trigonal S (21-30) [P3<sub>2</sub>21, No. 154]
functional: r2SCAN+rVV10
specific surface energy: 0.15 J m-2

orthorhombic RuTaO<sub>4</sub> (100) [Cmmm, No. 65]
functional: r2SCAN
specific surface energy: 0.77 J m-2

tetragonal Nb<sub>3</sub>B<sub>2</sub> (221) [P4/mbm, No. 127]
functional: r2SCAN
specific surface energy: 3.23 J m-2

tetragonal La<sub>2</sub>InGe<sub>2</sub> (310) [P4/mbm, No. 127]
functional: r2SCAN
specific surface energy: 0.86 J m-2

orthorhombic C<sub>4</sub>N<sub>4</sub>Te (101) [P2<sub>1</sub>2<sub>1</sub>2<sub>1</sub>, No. 19]
functional: r2SCAN+rVV10
specific surface energy: 0.20 J m-2

spinel ZnIn2O4 [Fd-3m], (210) surface
functional: r2SCAN
specific surface energy: 1.34 J m-2

orthorhombic LaZn<sub>3</sub>As<sub>3</sub> (100) [Pnma, No. 62]
functional: r2SCAN+rVV10
specific surface energy: 0.64 J m-2

Fe4CoAl [P3m1], (11-20) surface
functional: r2SCAN
specific surface energy: 2.36 J m-2

Rh4InAs3 [Pm], (011) surface
functional: r2SCAN
specific surface energy: 1.19 J m-2

orthorhombic BaIn<sub>4</sub>Se<sub>7</sub> (100) [Pmn2<sub>1</sub>, No. 31]
functional: r2SCAN
specific surface energy: 0.41 J m-2

orthorhombic Sc<sub>4</sub>ZnS<sub>2</sub> (131) [Cmcm, No. 63]
functional: r2SCAN
specific surface energy: 1.14 J m-2

orthorhombic Ti<sub>3</sub>IrN (110) [Cmcm, No. 63]
functional: PBEsol
specific surface energy: 2.57 J m-2

tetragonal TiTa<sub>8</sub> (110) [I4/mmm, No. 139]
functional: r2SCAN
specific surface energy: 2.42 J m-2

YCoNi [Imma], (011) surface
functional: r2SCAN
specific surface energy: 1.47 J m-2

orthorhombic SrAu<sub>2</sub>Cd<sub>5</sub> (112) [Immm, No. 71]
functional: r2SCAN
specific surface energy: 0.68 J m-2

orthorhombic Rb<sub>2</sub>Te<sub>2</sub> (110) [Pbam, No. 55]
functional: r2SCAN+rVV10
specific surface energy: 0.32 J m-2

rhombohedral La<sub>2</sub>MgGeO<sub>6</sub> (10-14) [R-3, No. 148]
functional: r2SCAN
specific surface energy: 1.22 J m-2

CsCl-type TiCo (211)
functional: r2SCAN
specific surface energy: 2.64 J m-2

tetragonal SrAg<sub>2</sub>Ge<sub>2</sub> (103) [I4/mmm, No. 139]
functional: r2SCAN
specific surface energy: 0.83 J m-2

CaGa2GeN4 [I-42m], (103) surface
functional: r2SCAN
specific surface energy: 1.67 J m-2

tetragonal Mo<sub>2</sub>FeB<sub>2</sub> (211) [P4/mbm, No. 127]
functional: r2SCAN
specific surface energy: 3.14 J m-2

rhombohedral Fe<sub>3</sub>NiSi (0001) [R3m, No. 160]
functional: r2SCAN
specific surface energy: 2.37 J m-2

Ni6Pt5 [P1], (-211) surface
functional: r2SCAN
specific surface energy: 1.80 J m-2

half-Heusler ZrCoSb (210), NSP calculation
functional: r2SCAN
specific surface energy: 2.03 J m-2